Compound  Case  Functional  Remark  Energy of the equally strained parent crystal relative to the unstrained bulk monoclinic (P21/c) phase [meV per cation]
t-ZrO₂ (001) slab in vacuum (P42/nmc, 6 cation layers)  clean surfaces, biaxial strain ε = +1.5%, indices of the 3.6 × 3.6 × 5.2 Å bulk cell  r²SCAN+rVV10  not checked against measurements  88.1